Computed values

Ti4Co5Ir3 [Pm] / v2-sregTM / N(E) within ~0.4 eV of EF 0.890 states/eV per atom
Mg6AlO8 [Fm-3m], neutral vacant oxygen site (6-fold site), supercell size: 60 atoms / HSE06 / N(E) within ~0.4 eV of EF 0.394 states/eV per atom
Hf2AlGe4 [P-4m2] / rev-vdW-DF2 / N(E) within ~0.4 eV of EF 0.271 states/eV per atom
WVS3Te [P3m1], neutral sulfur on the tellurium site (next to 3 W), supercell size: 36 atoms / LDA / N(E) within ~0.4 eV of EF 0.381 states/eV per atom / DOS spin polarization near EF -18.44 % / total magnetic moment per cell 4.209 Bohr magnetons / highest spin moment of any atom 0.641 Bohr magnetons
Zr2Ti3RuN6 [C2/m] / r2SCAN+D3(BJ) / N(E) within ~0.4 eV of EF 0.530 states/eV per atom
MoAl2Cu3 [C2] / LDA / N(E) within ~0.4 eV of EF 0.620 states/eV per atom
MgIn2P2 [P63/mmc], phosphorus-site silicon, 1/16 substitution / r2SCAN / N(E) within ~0.4 eV of EF 0.122 states/eV per atom
Cu3Al [Pmmn], aluminum-site sodium, doped with 25% sodium / SCAN+rVV10 / N(E) within ~0.4 eV of EF 0.288 states/eV per atom
Zr3AlC2 MAX phase [P63/mmc], aluminum-site gallium, 1/6 substitution / r2SCAN / N(E) within ~0.4 eV of EF 0.272 states/eV per atom
cupric oxide (CuO) [P42/mmc] / PBEsol / N(E) within ~0.4 eV of EF 0.566 states/eV per atom
CaZn2Si2 [I4/mmm], silicon-site arsenic, 1/10 substitution / HSE06 / N(E) within ~0.4 eV of EF 0.220 states/eV per atom
Ti3CrAl2C2 [P3m1], neutral vacant aluminum site (next to 6 Al, 3 Cr and 3 Ti), supercell size: 32 atoms / mBEEF / N(E) within ~0.4 eV of EF 0.428 states/eV per atom / DOS spin polarization near EF 4.62 % / total magnetic moment per cell 6.91 Bohr magnetons / highest spin moment of any atom 2.147 Bohr magnetons